DFT results

intermetallic Ti₂TaIr in #131; HSE06; computed band gap 0.00 eV
RuSbP in #31; rSCAN; computed smallest direct gap 0.907 eV
ordered In₀.₁Ga₀.₁Al₀.₈As₀.₄P₀.₆ in #6, (001) plane strained biaxially by -1.5%; PET-OMAD-S (machine-learned potential); volume 21.4 Å³/atom
Al2Se5 in C2/m, at 3 GPa; rVV10; harmonic mean of the directional hole effective masses 0.849 mₑ